DD-PBE0 on HSE06 geometries run on wurtzite GaN (P63mc), Na on the Ga site (Na_Ga), charge +1, spin 3/2, about C3v symmetry, nucleus: N with 3 Ga at 1.90 to 1.91 Å and 1 Na at 2.22 Å, 3.55 Å from the atom with the most spin finished: ¹⁴N Fermi contact hyperfine constant = 5.21 MHz, axial part b of the ¹⁴N hyperfine interaction (A∥ = a_iso + 2b) = 4.49 MHz, ¹⁴N nuclear quadrupole coupling constant = 0.10 MHz, local spin population from Voronoi analysis = 0.286 electrons
r²SCAN on HSE06 geometries run on wurtzite AlN (P63mc), As on the Al site (As_Al), charge +1, spin 1/2, about Cs symmetry, nucleus: N with 3 Al at 1.90 to 1.94 Å and 1 As at 1.94 Å, 3.32 Å from the atom with the most spin, mean of 2 alike (remark: this charge is never the stable one; in a test radical the isotropic part was over 25% off the all-electron value) finished: ¹⁴N Fermi contact hyperfine constant = 61.5 MHz, axial part b of the ¹⁴N hyperfine interaction (A∥ = a_iso + 2b) = 7.78 MHz
DD-PBE0 on HSE06 geometries run on β-Si3N4, Ta in an interstitial position (Ta_i), charge +2, spin 3/2, about S6 symmetry, nucleus: N with 3 Si at 1.70 to 1.74 Å, 4.47 Å from the atom with the most spin, mean of 6 alike finished: ¹⁴N Fermi contact hyperfine constant = 0.58 MHz, axial part b of the ¹⁴N hyperfine interaction (A∥ = a_iso + 2b) = 0.12 MHz, ¹⁴N nuclear quadrupole coupling constant = -2.41 MHz, local spin population from Voronoi analysis = 0.004 electrons
PBEsol on HSE06 geometries run on C (Fd-3m), N on a lattice site (N_C), charge 0, spin 1/2, about C3v symmetry, nucleus: N with 3 C at 1.47 Å, part of the defect, 2.04 Å from the atom with the most spin finished: ¹⁴N Fermi contact hyperfine constant = 76.0 MHz, axial part b of the ¹⁴N hyperfine interaction (A∥ = a_iso + 2b) = 10.1 MHz, ¹⁴N nuclear quadrupole coupling constant = -5.05 MHz, local spin population from Voronoi analysis = 0.179 electrons
hybrid DFT (HSE06) run on sinoite (Si2N2O), P-H pair (P_Si–H_i), charge +1, spin 1/2, about C1 symmetry, nucleus: N with 3 Si at 1.72 to 1.73 Å, 2.52 Å from the atom with the most spin (remark: this charge is never the stable one) finished: ¹⁴N Fermi contact hyperfine constant = 5.95 MHz, axial part b of the ¹⁴N hyperfine interaction (A∥ = a_iso + 2b) = 2.03 MHz, ¹⁴N nuclear quadrupole coupling constant = -2.21 MHz, asymmetry of the EFG tensor = 0.07, local spin population from Voronoi analysis = 0.032 electrons, s-projected spin magnetization within the atom's PAW sphere = 0.002 electrons
PBEsol on HSE06 geometries run on diamond cubic Si (Fd-3m), Sb-N pair (Sb_Si–N_i), charge +1, spin 1/2, about Cs symmetry, nucleus: N with 3 Si at 1.73 to 1.77 Å, part of the defect, 1.73 Å from the atom with the most spin (remark: sensitive to the k-mesh; rough, as it's sensitive to the k-mesh) finished: ¹⁴N Fermi contact hyperfine constant = 2.24 MHz, axial part b of the ¹⁴N hyperfine interaction (A∥ = a_iso + 2b) = 0.54 MHz
r²SCAN on HSE06 geometries run on α-quartz SiO2 (P3221), B-N pair (B_Si–N_O), charge -1, spin 1/2, about C1 symmetry, nucleus: N with 1 B at 1.53 Å and 1 Si at 1.69 Å, part of the defect and with the most spin (remark: in a test radical the isotropic part was over 25% off the all-electron value) finished: ¹⁴N Fermi contact hyperfine constant = 51.1 MHz, axial part b of the ¹⁴N hyperfine interaction (A∥ = a_iso + 2b) = 40.0 MHz
r²SCAN on HSE06 geometries run on BN (F-43m), boron–nitrogen divacancy (v_B–v_N), charge -1, spin 1/2, about Cs symmetry, nucleus: N with 4 B at 1.56 to 1.59 Å, 2.44 Å from the atom with the most spin (remark: in a test radical the isotropic part was over 25% off the all-electron value) finished: ¹⁴N Fermi contact hyperfine constant = 7.52 MHz, axial part b of the ¹⁴N hyperfine interaction (A∥ = a_iso + 2b) = 2.33 MHz